Computed values

Calculations on YNbSi in #129 (compare: mixture) with PBEsol against the same mixture yield a PBEsol energy relative to the mixture of competing phases of -16 meV atom⁻¹.
With PBEsol against the same mixture, we obtain for MgO2 in #205 (compare: mixture) a PBEsol energy relative to the mixture of competing phases of 93 meV atom⁻¹.